Simulation summary

[vdW-DF2] monoclinic ordered In0.5Ga1.5O3 (Cm, #8): electron effective mass = 0.17 m_e